Calculations on interstitial N in La₂ZnO₄ (Pnma) with DFT-r2SCAN yield a change in total magnetic moment of the cell on adding one N atom of 1 Bohr magnetons. Calculations on the (01-12) surface of Y3VO6 (R-3) (on: cation) with r2SCAN+U (remark: with the H2O split) yield an E_ads(H₂O) on a metal or metalloid ion of -2.88 eV and an adsorption energy difference (CO minus H₂O) at a metal or metalloid cation site of 2.21 eV. With r2SCAN+rVV10, we obtain for Cs₂HgPtBr₆ (I4/mmm) a B0 of 19 GPa. Calculations on interstitial Ni in Sc₂Ti₂N₃ (C2/m) with DFT-r2SCAN yield a binding energy Eb of one inserted Ni atom of -2.10 eV, a ΔV on adding one Ni atom of 9.6 Å3 and a change in total magnetic moment of the cell on adding one Ni atom of 0.00 Bohr magnetons.